Simulation summary

Within mBEEF, the (11-20) HgAsP surface (P3m1, no. 156) (7.0 Å thick film) is found to have an electron affinity of 4.68 eV.
the (1 0 0) Ag$_{2}$GeSTe$_{2}$ surface (Cmc2$_{1}$, no. 36) (6.5 Å thick film) was studied in DFT-r2SCAN, where its electron affinity equals 4.27 eV.
A two-dimensional structure of ordered BiSbS$_{1.5}$Se$_{1.5}$ was studied in DFT-PBEsol (remark: doubtful: it relaxed to a cell whose proportions differ from the given one's by over 8%), where its electron affinity equals 4.60 eV.
Within DFT-r2SCAN, the (0 1 0) In$_{2}$AlBSb$_{4}$ surface (Cm, no. 8) (8.6 Å thick film) is found to have an electron affinity of 4.11 eV.
Within DFT-r2SCAN, the (0 1 0) ordered Mg$_{0.25}$Cd$_{0.75}$Te surface (Cm, no. 8) (11.5 Å thick film) is found to have an electron affinity of 3.56 eV.
Within DFT-HSE06, the (100) surface of AgZn2AlSe4 (I-42m) (11.5 Å film) is found to have an electron affinity of 4.43 eV.
Within DFT-PBEsol, the (11-20) ordered In$_{0.5}$Ga$_{1.5}$NAs surface (R3m, no. 160) (7.2 Å thick film) is found to have an electron affinity of 4.44 eV.
the (0 1 0) MgSnZn$_{2}$O$_{4}$ surface (Cm, no. 8) (6.7 Å thick film) was studied in DFT-HSE06, where its electron affinity equals 1.95 eV.